r²SCAN+rVV10 run on SiO2 (amorphous, surface OH: 4.1 nm⁻²), band of the Si-O stretch of OH bonded to Si (mixed with the Si-O stretch of O bonded to Hf and Si; the higher in wavenumber of 2 such; one mode per cell) at the reacting site after the step O-H* + O-HfCl3* → (O)2HfCl2* + HCl (earlier: HfCl4 binds at O-H and loses Cl as HCl), 1.5 nm² cell (remark: not checked against measurements; one small patch, and a learned potential made the glass; the product may have lower forms) finished: infrared intensity per cell for polarization perpendicular to the surface = 35 km/mol